{"compound": "WGeSi", "space_group": "No. 123", "method": "PET-OMat-S (machine-learned potential)", "Hill-averaged shear modulus GH [GPa]": 142.8, "VRH-averaged elastic modulus E [GPa]": 342.5, "elastic modulus C11 [GPa]": 333.5, "elastic modulus C12 [GPa]": 133.2, "elastic modulus C13 [GPa]": 85.72, "elastic modulus C33 [GPa]": 435.5}
{"compound": "CrTi2", "space_group": "No. 63", "method": "DFT (PBEsol)", "remark": "without LO-TO splitting", "highest-frequency Γ mode without LO–TO splitting [cm-1]": 272}
{"compound": "BeAl2Te4", "space_group": "I-4", "method": "LAK", "hole eff. mass (directional harmonic avg.) [mₑ]": 0.369}
{"compound": "Bi2SrO4", "space_group": "No. 12", "method": "rVV10", "mean atomic volume [Å3/atom]": 18.5}
{"compound": "Ca2Ga2O5", "space_group": "Ima2", "method": "MACE-MPA-0+D3(BJ) (machine-learned potential)", "mean atomic volume [Å3/atom]": 12.3}
{"compound": "Ag2PdSc3", "space_group": "No. 123", "method": "PBEsol+DMFT", "largest screened d-shell local moment in the paramagnetic phase [μB]": 0.008, "max. d-shell μ_inst [μB]": 0.737, "quasiparticle mass enhancement factor m*/mb": 1.002}
{"compound": "Zr2TiNbN4", "space_group": "I4/mmm", "method": "DFT (r2SCAN)", "near-Fermi-level density of states (DOS, window half-width ≈ 0.2 eV) [states/eV per atom]": 0.438}
{"compound": "GaAl3N2AsP", "space_group": "No. 8", "method": "hybrid DFT (HSE06)", "near-Fermi-level density of states (DOS, window half-width ≈ 0.4 eV) [states/eV per atom]": 0.081, "formation energy referenced to the Cmm2 phases of Al3GaN2As2 and Al3GaN2P2 [meV atom⁻¹]": 4.634}